harmonic transition-state theory on rev-vdW-DF2 gives the reaction AlH(CH3)2* → AlH(CH3)* + CH3* on Al-terminated Al3Ti(110) precovered with 8.6 Br per nm² (1.4 nm² cell) (remark: this method missed its lab check on clean surfaces' barriers; the surface itself rearranges; the layer rearranges into a lower form than its reference; an adsorbed state may be short-lived; the layer has a lower arrangement that the search missed; the barrier may be far too high, as the path may not begin at the reactant's lowest pose; counts from the reactant's rearranged layer; may include a further rebuilding of the surface; only an estimate, as no saddle converged) a log10 of the forward rate constant in s⁻¹ at 200 °C of -4.5, a log10 of the forward rate constant in s⁻¹ at 300 °C of -1.8 and a log10 of the forward rate constant in s⁻¹ at 400 °C of 0.1.
PBEsol on rescaled r2SCAN geometries gives a suspended 0.83 nm diameter [100]-oriented nanowire of tetragonal ditantalum silicide (I4/mcm) (21-atom Ta14Si7 repeat unit, axial transport at 300 K) (remark: not checked against measurements; functionals differ widely on its moments) a G_ball (ΔE_F = -0.2 eV) of 1.41 G₀, a G_ball (ΔE_F = -0.1 eV) of 1.81 G₀, a G_ball (ΔE_F = +0.1 eV) of 1.75 G₀ and a G_ball (ΔE_F = +0.2 eV) of 1.83 G₀.
r2SCAN+rVV10//rev-vdW-DF2 gives the reaction Ir(CH2CHCH2)3* → Ir(CH2CHCH2)2* + CH2CHCH2* on Ir(111) precovered with 5.0 O per nm² (1.61 nm² cell) (remark: the same calculation in rev-vdW-DF2 missed its lab check on clean surfaces' barriers; DFT didn't follow the whole path; the clean surface's value is doubtful; it binds differently on the clean surface) a coverage-induced shift of the transition-state energy from its clean-surface value, both relative to the gas phase of 0.09 eV.
r2SCAN with half a core hole gives an O atom (neighbours Ga at 1.83 Å (which has 4 O), In at 2.12 Å (4 O), In at 2.13 Å (4 O); 2.69 Å from the defect) at an O vacancy (charge 0; the missing O was bonded to 3 In; nearest metals In at 1.4 Å, In at 2.1 Å, In at 2.2 Å, Ga at 3.1 Å and Zn at 3.3 Å) in a-InGaZnO (In:Ga:Zn = 2:3:1) (remark: such values missed their lab check; a learned potential made the glass) an O K-edge absorption onset shift relative to the same atom without the defect of -0.96 eV and an O K-edge XAS centroid shift vs. the same atom in the defect-free structure of -0.32 eV.